First-principles data

r2SCAN predicts that Sc3FeGa3Ge2 (P-62m) has a resistivity times mean free path along worst axis of 105 ×10⁻¹⁶ Ω m².
r2SCAN predicts that Ba2Ni3As4 (Fmmm) has a resistivity times mean free path along worst axis of 573 ×10⁻¹⁶ Ω m².
r2SCAN gives PtAu2Zn4 (Cmmm) a resistivity times mean free path along worst axis of 12.1 ×10⁻¹⁶ Ω m².
r2SCAN gives FePt (I41/amd) a resistivity times mean free path along worst axis of 10.8 ×10⁻¹⁶ Ω m² and a spin polarisation of current of 59 %.
r2SCAN+rVV10 predicts that Y4SnBiSe2 (P2/m) has a resistivity times mean free path along worst axis of 28.9 ×10⁻¹⁶ Ω m².
r2SCAN gives La4Ir3 (C2/m) a resistivity times mean free path along worst axis of 21.9 ×10⁻¹⁶ Ω m².
r2SCAN predicts that Ca2ScO3 (Immm) has a resistivity times mean free path along worst axis of 18.1 ×10⁻¹⁶ Ω m².
r2SCAN gives HfMo2 (P63/mmc) a resistivity times mean free path along worst axis of 17.2 ×10⁻¹⁶ Ω m².